Calculated properties

hexagonal GaBaGe (No. 187) by vdW-DF-C09 (remark: doubtful: it includes the strain energy of another functional's geometry) -> energy relative to the composition-weighted average of BaGa2 and BaGe2 in their P6/mmm forms -63.30 meV per atom